Simulation summary

Task: estimate the MACE-MPA-0 (machine-learned potential) result for AgInSe<sub>2</sub> (No. 156).
Answer: enthalpy of formation -0.37 eV/atom
As measured, AgInSe2 (I-42d) has a formation enthalpy of -241.8 kJ/mol.

Q: What does r²SCAN+SOC give for InAlS<sub>3</sub> (No. 9)?
A: The volume per atom is 24.4 Å³ per atom.

Q: What does HSE06 give for Zn<sub>2</sub>GeSeS<sub>3</sub> (No. 8)?
A: The enthalpy of formation is -0.69 eV/atom.

Q: What does PBEsol+DMFT give for CsKPdCl<sub>4</sub> (No. 47) (-3% biaxial strain in the (001) plane)?
A: The maximum dynamically screened moment of a d shell in the paramagnetic state is 0.007 Bohr magnetons and the largest instantaneous d-electron local moment is 0.806 Bohr magnetons.

Q: What does LDA give for SnSi4GeC4 (Cm) (remark: doubtful: it includes the strain energy of another functional's geometry)?
A: The E<sub>mix</sub> (ref. SnSi<sub>4</sub>Ge<sub>5</sub> and SnSi<sub>4</sub>C<sub>5</sub>, both Imm2) is 191.5 meV atom⁻¹.

Task: estimate the r²SCAN+SOC result for HfZrTaNbGe<sub>2</sub> (No. 15).
Answer: enthalpy of formation -0.71 eV/atom

Q: What does HSEsol give for HfTiInAl (No. 99) (remark: without LO-TO splitting)?
A: The highest phonon wavenumber at q = 0 (without LO–TO splitting) is 317 cm⁻¹.

Q: What does HSE06 give for Fe<sub>5</sub>Si (No. 12)?
A: The DOS within ~0.4 eV of E<sub>F</sub> is 0.250 states/eV per atom, the electron spin polarization in an energy window around E<sub>F</sub> is -6.50 % and the largest atomic spin magnetic moment is 3.078 Bohr magnetons.

Task: estimate the r2SCAN result for Y<sub>6</sub>BiO<sub>12</sub> (No. 148).
Answer: length of lattice vector a 9.911 angstrom, cell length c 9.341 angstrom, ρ<sub>calc</sub> 5.858 g cm⁻³ and average nearest-neighbor distance 2.176 angstrom

Q: What does PBEsol give for Ti<sub>2</sub>Pt<sub>2</sub>PbSi (No. 160) (remark: without LO-TO splitting)?
A: The highest phonon wavenumber at q = 0 (without LO–TO splitting) is 324 cm⁻¹.

Task: estimate the SCAN+rVV10 result for Ba<sub>2</sub>ScAuO<sub>4</sub> (No. 123).
Answer: volume per atom 17.5 Å³ per atom

Task: estimate the PBEsol result for Ga<sub>2</sub>Al<sub>2</sub>As<sub>3</sub>Sb (No. 5) (-3% biaxial strain in the (001) plane).
Answer: wavenumber of the lowest-lying optical phonon at the Brillouin zone centre (negative if imaginary) 65.00 cm⁻¹

Task: estimate the r2SCAN result for Hf3TaNi2 (Fmm2).
Answer: electrical resistivity at 300 K 76.2 μΩ cm

Q: What does r2SCAN give for Al<sub>3</sub>P<sub>2</sub>As (No. 21) (at 4.5 GPa)?
A: The wavenumber of the lowest-lying optical phonon at the Brillouin zone centre (negative if imaginary) is 107.5 cm⁻¹, the mean phonon thermal conductivity κ<sub>ph</sub> at a temperature of 300 K is 49.36 W m-1 K-1 and the isotropic average of the lattice thermal conductivity tensor at room temperature in the absence of isotopic disorder is 49.36 W m-1 K-1.

Q: What does HSE06 give for PbSi<sub>3</sub>CGe<sub>3</sub> (No. 38) (+2.25% biaxial strain in the (010) plane, other dimensions held)?
A: The DOS within ~0.2 eV of E<sub>F</sub> is 0.212 states/eV per atom, the E(ε) − E(0) is 9.100 meV atom⁻¹ and the mean in-plane stress σ<sub>∥</sub> (positive = tensile) is 3.198 GPa.

Q: What does PET-OMat-S (machine-learned potential) give for LiTiPtTl (No. 216) (remark: without LO-TO splitting)?
A: The highest phonon wavenumber at q = 0 (without LO–TO splitting) is 355 cm⁻¹.